According to PBEsol, hydrogen solute at the Σ5 (310)[001] coincidence-site-lattice symmetric tilt boundary in bcc molybdenum (one solute atom per 0.78 nm²) (remark: the same calculation in r2SCAN missed its lab check) has a segregation energy from an interstitial site in bulk Mo (negative if bound) (most stable site) of -0.85 eV.